diffusion of the pair of substitutional W and a vacancy on Si sites along the (211) twin boundary in C11b MoSi2 by DFT-r2SCAN (remark: not checked against measurements; may be too low, as the bulk's cell is small) => segregation energy relative to the same defect in bulk MoSi2 (negative = favourable) -2.67 eV